We ran r2SCAN on CaF₂ (Fm-3m, no. 225) (fluorite-type structure, in tension along [110], other stresses relaxed) (remark: past the first instability in r2SCAN) and found that its length of the most stretched Ca–F bond at 12.5% tensile strain is 2.527 Å, its length of the most stretched Ca–F bond at 15% tensile strain is 2.568 Å, its length of the most stretched Ca–F bond at 17.5% tensile strain is 2.610 Å, its length of the most stretched Ca–F bond at 20% tensile strain is 2.652 Å, its length of the most stretched Ca–F bond at 22.5% tensile strain is 2.696 Å and its length of the most stretched Ca–F bond at 25% tensile strain is 2.741 Å.